Calculated properties

Formula & Space group & Case & Functional & Result \\
\hline
LaZr$_{2}$Ir$_{2}$ & I4/mmm & at 2 GPa & mBEEF & mean density of states in a window of roughly ±0.2 eV centred on E$_{F}$ 0.668 states/eV per atom \\
Al$_{4}$BSb$_{5}$ & R3m & - & PET-MAD-S 1.6 (machine-learned potential) & bulk modulus B$_{0}$ 55 GPa \\
Nb$_{4}$CN$_{3}$ & Fmm2 & - & HSE06 & bulk modulus B$_{0}$ 335 GPa \\
V7Ru & Im-3m & - & MACE-MPA-0 (machine-learned potential) & bulk modulus B$_{0}$ 207 GPa \\